First-principles data

PbZnTe2 (P-4m2) was studied in PBE, where its mean electron mass equals 0.24 m_e.